Formula & System & Theory & Remark & Result \\
\hline
cyclo-CCHCHCHCH_ads at the Mo(321) surface & - & rev-vdW-DF2 & - & shortest bond from adsorbate C to surface Mo 2.14 Å; longest C-C bond length within the adsorbate 1.45 Å; C-H bond length within the adsorbate 1.09 Å \\
Ti(0001) with 5.1 Cl per nm² on its terrace & etch step *TiCl3 + *Cl → TiCl4(g) (the Ti is an adatom, and takes Cl from the terrace), 1.19 nm² cell & RPBE//r²SCAN+rVV10 & not checked against measurements; its electronic state is in doubt; r2SCAN+rVV10's magnetism here may be an artefact & reaction energy (to the separated products) 2.99 eV; reaction energy (to the adsorbed products, before desorption) 0.19 eV; desorption energy of the gaseous product 2.79 eV \\
Si dangling bond backed by two C and one N near the nitrided SiO$_2$/4H-SiC(11-20) interface & 0.7 Å into the 4H-SiC from interface 1 & TASK & one site in one model; shallow levels aren't counted & stable charge with the Fermi level at the VBM of 4H-SiC 1 e; stable charge with the Fermi level at the CBM of 4H-SiC -1 e \\
antipolar orthorhombic (Pbca) ZrO2 with Al on 6.25% of the cation sites and F on 3.12% of the anion sites & stress-free, one quasi-random Zr30Al2O62F2 cell & HSE06 on r²SCAN+rVV10 geometries & not checked against measurements & calculated band gap (counting any defect levels) 5.28 eV \\